First-principles data

At the DFT (r2SCAN) level, an unsupported 4.06-nm-thick nanosheet with (110) faces, made of AlSc in Pm$\bar{3}$m, no. 221 (number of atomic layers N = 17) (remark: not checked against measurements) shows an excess energy over the bulk crystal (0 K) of 0.080 eV/atom and an excess energy per nominal surface area (0 K) of 1.35 J/m².